Computed values

trigonal PdAuAl2 [P-3m1] by DFT-PBEsol → V/N 17.2 Å^3/atom
tetragonal ordered Nb0.75Ta0.25Ti [P4/mmm] by DFT (r2SCAN) → V/N 17.3 Å^3/atom